DFT results

Within HSE03, Cs2AgSnBr5Cl in I4mm is found to have a volume of 34.4 Å³/atom.